Y2Pt3AlSi4 in P-4m2 was studied in HSE06 (remark: doubtful), where its density of states within about 0.4 eV of the Fermi level equals 0.217 states/eV per atom. Nb at the Sc position in YScRhNi in F-43m (1 in every 8 substituted) was studied in mBEEF (remark: doubtful: it includes the strain energy of another functional's geometry), where its substitution energy equals 1.5 eV. CdZn2O3 in Pm was studied in r²SCAN+rVV10, where its calculated widest gap near the Fermi level equals 0.524 eV and its calculated gap between filled and empty levels equals 0.524 eV. Within OFR2, PdGeTe in P213 is found to have a density of states within about 0.4 eV of the Fermi level of 0.323 states/eV per atom. Within HSE06, the (100) facet of Sc5CO5 in C2/m (thickness t = 14.2 Å) is found to have a calculated band gap of 0.0 eV. Si at the Ga position in In2GaP2Sb in Imm2 (1 in every 5 substituted) was studied in r²SCAN+rVV10 (remark: doubtful), where its substitution energy equals 1.5 eV. Within HSE06, Sc at the Hf position in HfNbZn2 in P4/mmm (1 in every 8 substituted) is found to have a substitution energy of -0.1 eV. Within r²SCAN, a neutral missing Zn atom (site 3 of 3) in ordered Mg0.4Zn0.6Se0.6Te0.4 in Cm (periodic cell with 30 atoms) is found to have a calculated widest gap near the Fermi level of 2.078 eV and a calculated gap between filled and empty levels of 0.000 eV.